Simulation summary

formula & space group & theory & mean linear thermal expansivity at 1000 K [×10⁻⁶ K⁻¹] & mean linear thermal expansivity at 1300 K [×10⁻⁶ K⁻¹] \\
\hline
orthorhombic zirconium digermanide & Cmcm & DFT (r2SCAN) & 10.8 & 10.8 \\